CHGNet 0.3.0 (machine-learned potential) run on orthorhombic GaTiSi (Cmcm, #63), +1.6% axial strain along [010] at fixed cross-section finished: E(ε) − E(0) = 1.253 meV atom⁻¹, longitudinal stress in uniaxial tension (+) or compression (−) = 1.506 GPa
DFT-PBEsol run on orthorhombic Mo2WTaN4 (Amm2, #38) (remark: without LO-TO splitting) finished: highest phonon wavenumber at q = 0 (without LO–TO splitting) = 626 1/cm